BaSrAgSbO6 in I-4 by MACE-MPA-0 (machine-learned potential) -> heat of formation -1.8 eV atom⁻¹
Au-Ag-Zn compound Au2AgZn4 in C2/m by r2SCAN meta-GGA -> density of states N(E) averaged over approximately EF ± 0.4 eV 0.246 states/eV per atom
niobium nickel germanide NbNiGe in I4/mmm by r2SCAN meta-GGA -> unit cell dimension a 3.635 Å, unit-cell edge length c 12.95 Å
zirconium nitride Zr4N3 in P-1, substitutional Hf on the Zr site (HfZr) (5-fold site), 1 of 16 replaced by GGA-PBEsol -> density of states N(E) averaged over approximately EF ± 0.4 eV 0.367 states/eV per atom